| formula | space group | system | theory | specific surface energy [J m⁻²] |
|---|---|---|---|---|
| Al12Si | Im-3 | (100) surface, ending in 4 Al over Al4Si | r2SCAN | 1.0 |